First-principles data

At the r2SCAN+rVV10 level, RbBeTiTe3 (rubidium beryllium titanium telluride) (space group P21/m, no. 11) shows a net moment of 0.17 μB per atom. According to r2SCAN+rVV10, C14H14CoN2O4 (space group P-1, no. 2) has a mean electron mass of 2.70 electron masses. At the r2SCAN meta-GGA level, Ba3Ga2SnGe (barium gallium tin germanide) (space group Imm2, no. 44) shows a states at the Fermi level per eV per atom of its element (Ba 5d) of 0.45, a states at the Fermi level per eV per atom of its element (Ga 4s) of 0.035, a states at the Fermi level per eV per atom of its element (Ga 4p) of 0.21, a states at the Fermi level per eV per atom of its element (Sn 5s) of 0.005, a states at the Fermi level per eV per atom of its element (Sn 5p) of 0.14 and a states at the Fermi level per eV per atom of its element (Ge 4s) of 0.007. According to HSE06 hybrid DFT, KAgPuCl5 (potassium silver plutonium chloride) (space group C2/c, no. 15) has a calculated band gap of 3.50 eV. At the r2SCAN meta-GGA level, Cu2ZnSiTe2S2 (space group C2) shows a hole mass (at 29° from the normal to the ab plane) of 0.78 m_e, a hole mass (along b) of 0.94 m_e and a hole mass (at 29° from a) of 1.5 m_e. At the r2SCAN meta-GGA level, Sc3ZrRh (space group C2/m) shows a states at the Fermi level of 0.94 per eV per atom. According to r2SCAN meta-GGA, TiRh (space group Cmmm) has an interband ε2 (0.5 eV) of 32, an interband ε2 (0.75 eV) of 36, an interband ε2 (1 eV) of 38, an interband ε2 (1.25 eV) of 42, an interband ε2 (1.5 eV) of 30 and an interband ε2 (2 eV) of 24. At the r2SCAN meta-GGA level, AuTi3S6 (space group R-3) shows a reflectance (450 nm) of 30 %, a reflectance (550 nm) of 38 %, a reflectance (633 nm) of 33 % and a reflectance (650 nm) of 33 %.